According to one-shot HSE06 on r2SCAN+rVV10 orbitals and geometries, a free-standing (0001) film of 7 cation layers cut from wurtzite (P63mc) ZnO (2×2 cell, with 2 × (OH⁻ added on the positive face and H⁺ added on the negative face), doped with 1 Ga for Zn and 1 N for O per 36 Å² cell, dopants in the outermost cation layer at the polarization's negative face) (remark: not checked against measurements; sensitive to the arrangement of H; the k-mesh can miss a band edge) has an ionization energy at the positive polar face of 5.32 eV, an ionisation energy at the polarisation's negative face of 5.72 eV, a P+ surface electron affinity of 2.68 eV, a P− surface electron affinity of 3.08 eV and a calculated band gap (counting any surface states) of 2.64 eV. According to one-shot HSE06 on r2SCAN+rVV10 orbitals and geometries, a free-standing (-201) film of 6 cation layers cut from θ (C2/m) Al2O3 (indexed on a 11.8 × 2.9 × 5.6 Å cell, 2×1 cell, with 2 H2O taken up on each face per 41 Å² cell) (remark: not checked against measurements; sensitive to the arrangement of H; the k-mesh can miss a band edge) has a two-surface average ionization energy (IE) of 8.32 eV, an average electron affinity (EA) of the top and bottom surfaces of 2.38 eV and a calculated band gap (counting any surface states) of 5.94 eV. According to one-shot HSE06 on r2SCAN+rVV10 orbitals and geometries, a substrate-free Hf$_{0.5}$Zr$_{0.5}$O$_{2}$ film with a thickness of 8 cation layers, cut parallel to the (101) plane of the polar Pca21 crystal (each surface takes up 1 O as peroxide per 37 Å² cell, polar direction c, Hf and Zr ordered in alternate layers) (remark: this method missed its lab check; it may have no barrier to the lower form; only metastable; the k-mesh can miss a band edge) has an ionization energy from the bulk VBM at the positive polar surface of 7.04 eV and an ionisation potential from the bulk valence band maximum at the negatively polarised face of 9.26 eV. At the r2SCAN+rVV10 level, a slab model of the monoclinic Hf$_{0.5}$Zr$_{0.5}$O$_{2}$ (-111) surface (P21/c, free-standing, 6 cation layers) (Hf–Zr plane-alternated film, bare, 2 Dy_Hf and 1 V_O per cell of area 44 Å², dopants in the middle layers) (remark: not checked against measurements; the k-mesh can miss a band edge; 4f levels left out) shows an ionisation energy on the higher-vacuum-level side of 6.84 eV, a surface ionization potential on the side where the vacuum level lies lower of 6.67 eV, an electron affinity E$_{ea}$ of the termination with the higher vacuum energy of 3.20 eV, an electron affinity of the surface with the lower vacuum level of 3.02 eV and a calculated band gap (counting any surface states) of 3.65 eV. According to one-shot HSE06 on r2SCAN+rVV10 orbitals and geometries, a free-standing (110) film of 10 cation layers cut from zinc blende (F-43m) ZnO (indexed with a = 4.5 Å, b = 4.5 Å, c = 4.5 Å, (2×2) slab, each surface with 3 adsorbed HF per 58 Å²) (remark: not checked against measurements; sensitive to the arrangement of H; the k-mesh can miss a band edge) has a two-surface average ionization energy (IE) of 7.55 eV, an average electron affinity (EA) of the top and bottom surfaces of 4.78 eV and a calculated band gap (counting any surface states) of 2.78 eV. According to r2SCAN+rVV10, a free-standing (110) film of 4 cation layers cut from rutile (P42/mnm) SnO2 (2×1 cell, with 1 × (O replaced by 2 Cl) on each face per 43 Å² cell) (remark: not checked against measurements; the k-mesh can miss a band edge) has a two-surface average ionization energy (IE) of 8.03 eV, an average electron affinity (EA) of the top and bottom surfaces of 6.50 eV and a calculated band gap (counting any surface states) of 1.53 eV. According to r2SCAN+rVV10, a slab model of the monoclinic ZrO$_{2}$ (001) surface (P21/c, free-standing, 6 cation layers) (2×1 cell, bare, 1 Ba_Zr + 1 V_O per 54 Å² cell, dopants in the second cation layer) (remark: not checked against measurements; includes a lasting rearrangement of the host; the k-mesh can miss a band edge) has an ionization potential (IP) at the face nearest the dopants of 7.59 eV, a far-side ionization potential (IP) of 8.11 eV, an electron affinity (E$_{vac}$ − E$_{C}$), near-dopant face of 3.32 eV, a depth of the conduction band minimum below the vacuum level of the far face of 3.83 eV and a calculated band gap (counting any surface states) of 4.27 eV. According to r2SCAN+rVV10, a slab model of the antipolar orthorhombic Pbca ZrO$_{2}$ (211) surface (free-standing, 5 cation layers) (planes indexed in a 10.1 × 5.3 × 5.1 Å lattice, strained by -3% along both in-plane axes, bare surfaces) (remark: the same calculation in HSE06 missed its lab check; the k-mesh can miss a band edge) has a bulk-referenced ionization potential (average of the two surfaces) of 7.01 eV. According to one-shot HSE06 on r2SCAN+rVV10 orbitals and geometries, a freestanding (0001)-oriented film of wurtzite GaN (P63mc, 7 cation layers thick) (2×2 cell, 3 OH⁻ on the positive face and 3 H⁺ on the negative face, 1 In substituting Ga per 35 Å² cell, dopants in the middle layers) (remark: not checked against measurements; sensitive to the arrangement of H; the k-mesh can miss a band edge) has an ionization energy at the positive polar face of 5.63 eV, an ionisation energy at the polarisation's negative face of 4.78 eV, a P+ surface electron affinity of 2.65 eV, a P− surface electron affinity of 1.81 eV and a calculated band gap (counting any surface states) of 2.97 eV. According to r2SCAN+rVV10, a freestanding (010)-oriented nonpolar Pbcn HfO$_{2}$ thin film with a thickness of 6 cation layers (indexed with a = 4.9 Å, b = 5.7 Å, c = 5.2 Å, coverage of 2 H$_{2}$O per 25 Å² on each surface) (remark: the same calculation in HSE06 missed its lab check; it may have no barrier to the lower form; sensitive to the arrangement of H; only metastable; the k-mesh can miss a band edge) has an E$_{vac}$ − E$_{VBM}$(bulk) on the side with the higher vacuum level of 6.76 eV and a bulk-referenced IP of the surface with the lower vacuum energy of 6.73 eV. At the r2SCAN+rVV10 level, a slab model of the monoclinic HfO$_{2}$ (-111) surface (P21/c, free-standing, 6 cation layers) (with 2 H2O taken up on each face, doped with 1 Ti for Hf per 44 Å² cell, dopants in the second cation layer) (remark: not checked against measurements; sensitive to the arrangement of H; the k-mesh can miss a band edge) shows an ionization potential (IP) at the face nearest the dopants of 6.64 eV, a far-side ionization potential (IP) of 6.43 eV, an electron affinity (E$_{vac}$ − E$_{C}$), near-dopant face of 3.26 eV, a depth of the conduction band minimum below the vacuum level of the far face of 3.05 eV and a calculated band gap (counting any surface states) of 3.38 eV. According to one-shot HSE06 on r2SCAN+rVV10 orbitals and geometries, a slab model of the monoclinic Hf$_{0.5}$Zr$_{0.5}$O$_{2}$ (-111) surface (P21/c, free-standing, 6 cation layers) (Hf and Zr in alternate planes, bare, doped with 1 La for Hf and 1 F for O per 44 Å² cell, dopants in the second cation layer) (remark: not checked against measurements; the k-mesh can miss a band edge) has an ionization potential (IP) at the face nearest the dopants of 7.81 eV, a far-side ionization potential (IP) of 7.34 eV, an electron affinity (E$_{vac}$ − E$_{C}$), near-dopant face of 2.89 eV, a depth of the conduction band minimum below the vacuum level of the far face of 2.42 eV and a calculated band gap (counting any surface states) of 4.93 eV. At the r2SCAN+rVV10 level, a free-standing (111) film of 5 cation layers cut from cubic (fluorite, Fm-3m) CeO2 (with 3 HF taken up on each face per 51 Å² cell) (remark: not checked against measurements; sensitive to the arrangement of H; the k-mesh can miss a band edge) shows a two-surface average ionization energy (IE) of 7.95 eV, an average electron affinity (EA) of the top and bottom surfaces of 5.79 eV and a calculated band gap (counting any surface states) of 2.16 eV. At the r2SCAN+rVV10 level, a substrate-free Hf$_{0.5}$Zr$_{0.5}$O$_{2}$ film with a thickness of 6 cation layers, cut parallel to the (001) plane of the polar Pca21 crystal (polarization parallel to c, Hf and Zr on alternate planes, 1×2 cell, 2 × (OH⁻ added at the polarization's positive face, H⁺ added at its negative face), 2 Lu substituting Hf and 1 O vacancy per 53 Å² cell, dopants in the middle layers of the film) (remark: not checked against measurements; sensitive to the arrangement of H; the k-mesh can miss a band edge; 4f levels left out) shows an ionization energy at the positive polar face of 6.81 eV, an ionisation energy at the polarisation's negative face of 7.07 eV, a P+ surface electron affinity of 2.65 eV, a P− surface electron affinity of 2.90 eV and a calculated band gap (counting any surface states) of 4.16 eV. At the r2SCAN+rVV10 level, a slab model of the antipolar orthorhombic Pbca HfO$_{2}$ (001) surface (free-standing, 6 cation layers) (indexed using lattice constants 10.0 × 5.2 × 5.0 Å, uncoated, 1 V_O and 2 Hf-site La per lateral cell of 52 Å², dopants confined to the outermost cation plane) (remark: not checked against measurements; the k-mesh can miss a band edge) shows an ionization potential (IP) at the face nearest the dopants of 4.68 eV, a far-side ionization potential (IP) of 7.08 eV, an electron affinity (E$_{vac}$ − E$_{C}$), near-dopant face of 1.30 eV, a depth of the conduction band minimum below the vacuum level of the far face of 3.70 eV and a calculated band gap (counting any surface states) of 3.38 eV. According to one-shot HSE06 on r2SCAN+rVV10 orbitals and geometries, a free-standing (110) film of 6 cation layers cut from rutile (P42/mnm) TiO2 (2×1 cell, bare, doped with 2 Lu for Ti and 1 O vacancy per 38 Å² cell, dopants in the outermost cation layer) (remark: not checked against measurements; the k-mesh can miss a band edge; 4f levels left out) has an ionization potential (IP) at the face nearest the dopants of 7.74 eV and a far-side ionization potential (IP) of 8.28 eV.